Computed values

Ru2O3 (Immm)
functional: DFT-HSE06
remark: without LO-TO splitting
highest-frequency Γ mode without LO–TO splitting: 733 1/cm